orthorhombic SnTiO4(010) surface (Cmmm, #65), O termination above TiSnO2 / r2SCAN meta-GGA / tensile surface stress averaged over directions: 1.0 N/m
stannite Cu2ZnGeSe4 (I-42m), Cu vacancy, in the growth that favours it most / r2SCAN with HSE06 band edges / formation energy with Fermi level in mid gap: 0.24 eV
3C-silicon carbide (F-43m, #216), N–C defect pair (N(C)–C(Si)) / HSE06 hybrid DFT / net spin moment (charge +1): 0 μB / net spin moment (charge 0): 1 μB
MgGa2SnN4 (I-42m), (001) surface, ending in half a plane of Ga over 2 N, from the bulk band edges / r2SCAN meta-GGA / ionization energy: 5.16 eV
rhombohedral NiGeO3(01-12) surface (R-3, #148), O termination above O and NiGe / r2SCAN+U / outer atoms move out from slab middle (O): -0.02 Å
double perovskite barium indium niobate(100) surface, O termination above 2 Ba, from the bulk band edges / r2SCAN meta-GGA / electron affinity: 0.16 eV
ZnxSn1−xS (x = 0.756) (F-43m, #216), random mixed crystal / r2SCAN meta-GGA (remark: The cell didn't keep the structure that is given, since its atoms moved up to 1.7 Å from their sites, so its values are those of a distorted form) / energy of formation: -0.74 eV/atom
rhombohedral barium titanium oxide(10-10) surface, half a plane of O termination above BaTiO / r2SCAN meta-GGA / mean surface energy: 0.95 J/m² / empty surface states below conduction bottom: 0.35 eV / mean tensile surface stress averaged over directions: 0.8 N/m
monoclinic Ba2GeTe2Se2(001) surface (P21/m, #11), Ba termination above Te, from the bulk band edges / HSE06 hybrid DFT / electron affinity: 2.45 eV
hexagonal Rh3LaSi2(11-21) surface (P6/mmm, #191), Rh termination above LaRh2Si2 / r2SCAN meta-GGA / work function: 4.16 eV
monoclinic Au2La5(110) surface (C2/c, #15), La termination above Au / r2SCAN meta-GGA / outer atoms move out from slab middle (La): -0.41 Å
monoclinic Sc6SiS5 (C2/m, #12) / r2SCAN meta-GGA / theoretical band gap: 0.00 eV
monoclinic WScN3 (P21/m, #11), O atom occupying a N lattice site (O(N)), at (0.21, 0.25, 0.61) on a 2e lattice site / r2SCAN with HSE06 band edges / unpaired electrons (charge +1): 0.00 / unpaired electrons (charge 0): 1
tetragonal SnZn2SiAs4 (I-4, #82), Zn-on-Sn antisite defect (Zn(Sn)), in the growth limit that most favours this defect / r2SCAN with HSE06 band edges (remark: further charges may be stable) / formation energy with Fermi level in mid gap: 0.19 eV
Al3.778B0.222C3 (R-3m, #166), random mixed crystal / r2SCAN meta-GGA / mixing energy: 21.5 meV/atom / interaction parameter: 0.717 eV per shared site / density: 2.95 g/cm³ / volume above Vegard's law: 1.4 %
orthorhombic Sc2BaTe4 (Pnma, #62), native Ba interstitial (Ba(i)), in the growth limit that most favours this defect / r2SCAN+rVV10 with HSE06 band edges (remark: further charges may be stable) / formation energy with Fermi level in mid gap: 3.33 eV
orthorhombic scandium molybdate (Sc2Mo3O12) (Pbcn, #60), N atom occupying an O lattice site (N(O)), Wyckoff position 8d at (0.03, 0.32, 0.42) / r2SCAN with HSE06 band edges / zero phonon line (electron capture at charge 0): 2.74 eV / relaxation energy (electron capture at charge 0): 1.07 eV / mean phonon energy (electron capture at charge 0): 79 meV / lower bound on the Huang Rhys factor (electron capture at charge 0): 13.4 / classical barrier to nonradiative capture (electron capture at charge 0): 0.66 eV / emission peak if radiative (electron capture at charge 0): 1.68 eV
orthorhombic MgCaBaAsP (Cmc21, #36), P-site vacancy (V(P)) / r2SCAN+rVV10 with HSE06 band edges (remark: further charges may be stable) / transition level above valence band (+2/+1): 0.22 eV / transition level below conduction band (+2/+1): 1.09 eV / transition level above valence band (+1/0): 1.29 eV / transition level below conduction band (+1/0): 0.02 eV
orthorhombic ScY3O6 (Cmc21, #36), Y-site vacancy (V(Y)), Wyckoff site 8b, x = 0.2, y = 0.39, z = 0.05, growth conditions minimizing the defect formation energy / r2SCAN with HSE06 band edges / formation energy with Fermi level at valence band top (charge +3): 3.84 eV / formation energy with Fermi level at valence band top (charge +2): 3.47 eV / formation energy with Fermi level at valence band top (charge +1): 4.14 eV / formation energy with Fermi level at valence band top (charge 0): 5.15 eV / formation energy with Fermi level at valence band top (charge -1): 6.31 eV / formation energy with Fermi level at valence band top (charge -2): 8.41 eV
AlTaO4 (C2/m), interstitial Al, in the growth that favours it most / r2SCAN with HSE06 band edges / formation energy with Fermi level in mid gap: 1.16 eV
tetragonal BeHg3S4(102) surface (I-42m, #121), S termination above Hg3BeS2, from the bulk band edges / r2SCAN meta-GGA / ionization energy: 5.98 eV
c-silicon, N–C defect pair (N(i)–C(i)) / r2SCAN meta-GGA / transition level above valence band (0/-1): 0.61 eV
rhombohedral lanthanum chromium oxide (LaCrO3) (R-3c, #167), (11-20) surface plane, 2 O termination above O / r2SCAN+U / outer atoms move out from slab middle (O): -0.25 Å
monoclinic FeSrTeO6 (C2, #5) / r2SCAN meta-GGA / energy above hull: 0.0 meV/atom / cohesive energy: 4.66 eV/atom / density: 4.96 g/cm³ / formation energy with spin-orbit coupling: -1.790 eV/atom